{"formula": "bare Co(0001)", "case": "Hf atom (in Cl3Hf; bonded to 3 Cl, and to 2 Co of the surface) of the adsorbed product of the step HfCl4 → HfCl3* + Cl*, coverage 1.19 per nm²", "xc": "r²SCAN ΔSCF on r²SCAN+rVV10 geometries", "remark": "its lab check passed, but had no case like this; its calibration, in a metal, may not carry over; the product may have lower forms; less sure for a transition metal in a compound", "Hf 4f7/2 core-electron binding energy (CEBE) from E_F on a scale anchored to one measured line [eV]": 15.78}
{"formula": "F-43m InAs with [Sc_In] = 1.1×10²¹ cm⁻³ (6.25% of In sites)", "case": "regular array of uncharged dopant atoms, r2SCAN+rVV10-optimized cell of the undoped host, spin-orbit effects omitted", "xc": "r2SCAN meta-GGA", "remark": "not checked against measurements", "mean energy of the lowest Sc d level in the conduction band (above the valence band edge) [eV]": 2.12, "bottom of the lowest Sc d level in the conduction band (above the valence band edge) [eV]": 1.77, "top of the lowest Sc d level in the conduction band (above the valence band edge) [eV]": 2.87, "filling of the lowest Sc d level in the conduction band [%]": 0.0, "share on Sc of the lowest Sc d level in the conduction band [%]": 47}
{"formula": "Br-covered Cu(110) at a coverage of 11.2 Br atoms/nm², starting from the clean surface", "case": "reaction HBr(g) → Br(surface) + 1/2 H2(g), 0.72 nm^2 surface supercell", "xc": "RPBE//r²SCAN+rVV10", "remark": "r2SCAN+rVV10 missed its lab check; a rebuilt layer, which a real surface needn't reach", "ΔE_r averaged over coverage from 0 to this value [eV]": -0.56}
{"formula": "the aqueous equilibrium [Cd(C6H5N3)(H2O)5]²⁺ ⇌ [Cd(C6H4N3)(H2O)5]⁺ + H⁺", "case": "ligand, in any protonation state: benzotriazole", "xc": "ωB97M-V/C-PCM//B3LYP-D4 with no outer waters and a literature proton hydration energy", "remark": "the same calculation in ωB97M-V/SMD missed its lab check", "−log K_a at 25 °C": 2.5}
{"formula": "GaSb (gallium antimonide)", "sg": "F4̄3m", "case": "Ge_Sb at the (111) intrinsic stacking fault, net charge -1 e", "xc": "r2SCAN meta-GGA", "Bader charge of Ge at the site nearest the fault plane [e]": -0.35, "d_NN(Ge), site closest to fault plane [Å]": 2.462, "net atomic charge of Ge from Bader analysis, far from the fault [e]": -0.35, "Ge nearest-neighbour distance far from the fault plane [Å]": 2.46}
{"formula": "amorphous Ta₂O₅ surface with an OH density of 4.7 nm⁻²", "case": "MoO2Br2 adsorbed, simulation cell cross-section 1.27 nm²", "xc": "r²SCAN+rVV10", "remark": "includes a surface proton's move; one patch of a glass that a learned potential made; the slab has a lower form", "change in the cell's dipole moment on adsorption (positive if its positive end points outward) [e Å]": -1.05, "zero-point correction to the adsorption energy, ΔE_ZPE [eV]": 0.05, "molar entropy of adsorption (harmonic) at 250 °C and 1 bar [J/(mol K)]": -203}
{"formula": "Ir (iridium)", "case": "substitutional chromium", "xc": "r2SCAN meta-GGA", "solute local moment [μ_B]": 2.2, "change in total magnetic moment due to the defect [μ_B]": 1.1}
{"formula": "In₂S₃ monolayer (α-In₂Se₃ prototype)", "case": "at -4% biaxial strain, in a form with sixfold metals and the middle anion moved along a lattice vector, on the polar form's lattice", "xc": "DFT-LDA", "remark": "not checked against measurements", "energy relative to the polar form [meV per 5-atom cell]": -161.68}